At the DD-PBE0 on HSE06 geometries level, Si at the Hf position neighboring Si at the Hf position in polar orthorhombic HfO$_{2}$ (space group Pca2$_{1}$) (charge -1, spin 1/2, about C1 symmetry, nucleus: O with 1 Si at 1.67 Å and 2 Hf at 2.05 to 2.24 Å, 1.67 Å from the atom with the most spin) (remark: this charge is never the stable one; the electron may be partly the host's own) shows a ¹⁷O Fermi contact term of -44.8 MHz, a ¹⁷O anisotropic HFCC A$_{aniso}$ (A∥ = A$_{iso}$ + 2A_aniso) of -7.40 MHz and an atomic spin population (Voronoi partitioning) of 0.045 electrons.